DFT results

## m-ZrO<sub>2</sub>, (H<sub>i</sub> + Y<sub>Zr</sub>) complex, charge -1, spin 1/2, about C1 symmetry, nucleus: Zr with 7 O at 2.05 to 2.29 Å, 5.7 Å from the atom with the most spin
PBEsol on HSE06 geometries results
remark: hardly checked against measurements for such a metal; this charge is never the stable one; much of the isotropic part may be the PAW potential's error; the isotropic part is numerically unsure by about 3 MHz; the orbital term is left out, and may be large; the isotropic part lacks core polarization
isotropic hyperfine parameter a for zirconium-91: -6.20 MHz